When Ge substituting for Si at the sevenfold-coordinated CoSi2(001)/Si(001) interface (sheet concentration of 1.69×10¹⁴ atoms/cm²) is calculated with hybrid DFT (HSE06) (remark: an idealized interface; the same calculation in r2SCAN failed its lab check), the shift of the electron barrier (doped less clean) is 0.00 eV.
When substitutional Ge on the Si site at the C49-TiSi2(010)/Si(001) interface (sheet concentration of 0.84×10¹⁴ atoms/cm²) is calculated with DFT (r2SCAN) (remark: an idealized interface; this method failed its lab check), the shift of the electron barrier (doped less clean) is 0.01 eV.